{"formula": "NbSi2", "sg": "P6222", "case": "Bi-on-Si substitution, rich limits set by the pure elements or spontaneous vacancies, ignoring other compounds", "xc": "RPBE on r2SCAN geometries", "remark": "not checked against measurements", "heat of solution of bulk bismuth at the Nb-rich limit [eV]": 2.18, "heat of solution of bulk bismuth at the Si-rich limit [eV]": 2.97}
{"formula": "TiB2", "sg": "P6/mmm", "case": "Cr interstitial", "xc": "r2SCAN", "remark": "not checked against measurements; may not be converged with the cell's size", "solution energy of Cr relative to bulk Cr [eV]": 9.66}
{"formula": "extra Mg atom in H-free amorphous silicon oxycarbide with 9% C", "case": "charge +2, Fermi level at mid-gap, mean over cells' lowest sites", "xc": "DD-PBE0 on r2SCAN geometries", "remark": "not checked against measurements; the glass is a bond-switching model", "solution energy relative to a free Mg atom [eV]": -2.00}
{"formula": "AlV2C", "sg": "P63/mmc", "case": "Au-on-vanadium substitution", "xc": "optB86b-vdW on r2SCAN geometries", "remark": "not checked against measurements", "solution energy of Au relative to bulk Au and bulk V [eV]": 3.16}
{"formula": "W2C", "sg": "P-31m", "case": "K-on-W substitution", "xc": "optB86b-vdW on r2SCAN geometries", "remark": "not checked against measurements", "solution energy of K relative to bulk K and bulk W [eV]": 5.13}
{"formula": "RhSi", "sg": "Pnma", "case": "Os on Si's site", "xc": "r2SCAN", "remark": "not checked against measurements", "solution energy of Os relative to bulk Os and bulk Si [eV]": 4.46}
{"formula": "CoSi", "sg": "P213", "case": "N interstitial, most stable site, N next to 2 Si and 3 Co, N taken from NH3 with release of H2", "xc": "PBEsol on rescaled r2SCAN geometries", "remark": "not checked against measurements", "solution energy E_sol excluding zero-point energy [eV]": 3.95, "E_sol incl. r2SCAN ZPE [eV]": 3.56}
{"formula": "TaN", "sg": "P-6m2", "case": "In on N's site", "xc": "PBEsol on r2SCAN geometries", "remark": "not checked against measurements; may not be converged with the cell's size", "solution energy of In relative to bulk In and N2 [eV]": 13.44}
{"formula": "Al3Ni2", "sg": "P-3m1", "case": "Be-on-Ni substitution", "xc": "optB86b-vdW on r2SCAN geometries", "remark": "not checked against measurements", "solution energy of Be relative to bulk Be and bulk Ni [eV]": 1.38}
{"formula": "Ni3Si", "sg": "Pm-3m", "case": "Li on Si's site, rich limits set by the pure elements or spontaneous vacancies, ignoring other compounds", "xc": "r2SCAN", "remark": "not checked against measurements", "heat of solution of bulk lithium at the Ni-rich limit [eV]": 0.23, "heat of solution of bulk lithium at the Si-rich limit [eV]": 1.97}
{"formula": "Al2Au", "sg": "Fm-3m", "case": "W-on-Al substitution", "xc": "optB86b-vdW on r2SCAN geometries", "remark": "not checked against measurements", "solution energy of W relative to bulk W and bulk Al [eV]": 3.32}
{"formula": "PtAl2", "sg": "Fm-3m", "case": "interstitial S, most stable site, S takes a site of Pt and pushes that atom out, S next to 8 Al, host Pt displaced off the lattice sites, S taken from H2S with release of H2", "xc": "RPBE on rescaled r2SCAN geometries", "remark": "not checked against measurements; the lowest interstitial has a host atom off its site, which may take a high barrier to reach; in the undisturbed crystal it would dissolve less, bind to vacancies much more strongly and perhaps move faster", "solution energy E_sol excluding zero-point energy [eV]": 0.42, "E_sol incl. r2SCAN ZPE [eV]": 0.33}
{"formula": "NbB2", "sg": "P6/mmm", "case": "Cl bound to the Nb vacancy, Cl next to 10 B and 2 Nb, including the vacancy's formation, Cl taken from HCl with release of H2, removed Nb referred to the pure element", "xc": "r2SCAN", "remark": "not checked against measurements; the real crystal is probably full of vacancies, unlike this ideal one", "solution energy E_sol excluding zero-point energy [eV]": 8.55, "dissolution energy including zero-point vibrational energy [eV]": 8.55}
{"formula": "a-MgSiO3", "case": "one N2 molecule, at one cell's lowest site, centred 2.36 Å from the nearest atom of the undisturbed glass, closest contact N to Mg 2.30 Å", "xc": "PBE0-D3(BJ) on r2SCAN+rVV10 geometries", "remark": "not checked against measurements; a learned potential made the glass", "E_sol (vs. free gas, < 0 if bound) [eV]": 0.45}
{"formula": "Ta2AlC", "sg": "P63/mmc", "case": "Ni on C's site", "xc": "optB86b-vdW on r2SCAN geometries", "remark": "not checked against measurements", "heat of solution of nickel (references: bulk Ni, diamond-phase carbon) [eV]": 4.34}
{"formula": "an extra Ni atom in amorphous SiOₓ with x = 1.75", "case": "charge +1, Fermi level at mid-gap, mean over cells' lowest sites", "xc": "PBEsol on r2SCAN geometries", "remark": "not checked against measurements; the glass is a bond-switching model", "solution energy referenced to bulk Ni [eV]": 3.50, "solution energy relative to a free Ni atom [eV]": -1.95}